Calculated properties

* HfZrO4 (No. 7), scandium–tantalum complex (Sc_Hf–Ta_Hf), polar orthorhombic phase, Hf and Zr in alternate (001) planes, charge +1, spin 1/2, about C1 symmetry, nucleus: Ta with 7 O at 1.92 to 2.24 Å, part of the defect, 4.35 Å from the atom with the most spin: PBEsol on HSE06 geometries (remark: transition-metal guests' couplings missed their lab check; the PAW potential made test molecules' isotropic parts too large; the isotropic part lacks core polarization) A_iso(¹⁸¹Ta) 0.75 MHz
* single Sb adatom on clean InP(110): HSE06//r2SCAN+rVV10 (remark: the same calculation in r2SCAN+rVV10 missed its lab check on barriers) lowest-barrier direction's hop activation energy 0.406 eV, ΔE_hop, second easiest direction 0.985 eV
* wurtzite GaN, boron–oxygen complex (B_Ga–O_N), q = +1, point group Cs: HSE06 at r2SCAN's lattice interatomic distance d_B–N from the defect B, averaged over 3 adjacent N atoms 1.531 Å, interatomic distance d_O–Ga from the defect O, averaged over 3 adjacent Ga atoms 1.925 Å
* C adatom on Rh(110): PBEsol (remark: not checked against measurements) adatom adsorption energy E_ads (gas-phase atom as zero, negative if bound) -8.274 eV